Calculations on S₂SiTe₃Y₆ in C2/m with DFT (PBEsol) yield a lowest zone-center optical phonon frequency (negative if imaginary) of 79.68 cm⁻¹.

Calculations on Au₂Ga₂Sb in P6₃/mmc with DFT (PBEsol) yield a lowest zone-center optical phonon frequency (negative if imaginary) of 26.68 cm⁻¹.